Computed values

r2SCAN+rVV10 with HSE06 band edges run on monoclinic Pd5B2(100) contact to cubic K2Te(111) (remark: this method failed a lab check: a barrier's change between two metals on one substrate) finished: Schottky barrier to the conduction band = 0.829 eV, Schottky barrier to the valence band = 1.95 eV
r2SCAN+rVV10 with HSE06 band edges run on cubic LuS(100) contact to cubic NaCl(100) (remark: this method failed a lab check: a barrier's change between two metals on one substrate) finished: Schottky barrier to the conduction band = 0.128 eV, Schottky barrier to the valence band = 6.56 eV
r2SCAN+rVV10 with HSE06 band edges run on P4/mbm Mo3B2(201) on F-43m BeS(110) (remark: this method failed a lab check: a barrier's change between two metals on one substrate) finished: Schottky barrier to the conduction band = 1.78 eV, Schottky barrier to the valence band = 2.30 eV
r2SCAN+rVV10 with HSE06 band edges run on hexagonal TaB2(10-11) contact to trigonal Te(10-10) (remark: this method failed a lab check: a barrier's change between two metals on one substrate) finished: Schottky barrier to the conduction band = 0.0231 eV, Schottky barrier to the valence band = 0.389 eV
r2SCAN+rVV10 with HSE06 band edges run on cubic HfRu(111) contact to cubic CdF2(111) (remark: this method failed a lab check: a barrier's change between two metals on one substrate) finished: Schottky barrier to the conduction band = 0.248 eV, Schottky barrier to the valence band = 4.98 eV
r2SCAN+rVV10 with HSE06 band edges run on hexagonal La(0001) contact to rhombohedral Ga2O3(0001) (remark: this method failed a lab check: a barrier's change between two metals on one substrate) finished: Schottky barrier to the conduction band = 0.326 eV, Schottky barrier to the valence band = 4.31 eV
r2SCAN+rVV10 with HSE06 band edges run on cubic Co(100) contact to tetragonal SnF4(001) (remark: this method failed a lab check: a barrier's change between two metals on one substrate) finished: Schottky barrier to the conduction band = 0.0246 eV, Schottky barrier to the valence band = 5.52 eV
r2SCAN+rVV10 with HSE06 band edges run on 1L-PtSe2 supported on Ca2N (remark: the sheet didn't stay whole; this method failed a lab check: a barrier's change between two contacts, against spectra) finished: Schottky barrier to the conduction band = 0.830 eV, Schottky barrier to the valence band = 0.911 eV